Simulation summary

r2SCAN+rVV10 run on TaMoS2Se2 (Pmc21), sheet, 2 layers finished: cleavage energy = 0.39 J/m2
MS1 run on NaK2BP2 (#12), neutral Na vacancy defect (VNa), 36-atom cell (remark: doubtful) finished: total spin magnetic moment of the cell = 0.482 μB, largest single-site spin moment (m_max) = 0.073 μB
SevenNet-l3i5 (machine-learned potential) run on iron cobalt germanide (FeCo3Ge) (#63) (remark: without LO-TO splitting) finished: highest optical phonon frequency at Γ = 301 1/cm
hybrid DFT (HSE06) run on lithium copper tantalum selenide (LiCu2TaSe4) (#111), Se-site As (AsSe), 1 in 16 finished: calculated width of the largest electronic gap close to EF = 1.539 eV, calculated energy gap between occupied and unoccupied states = 0.688 eV, total spin magnetic moment of the cell = 1 μB, largest single-site spin moment (m_max) = 0.244 μB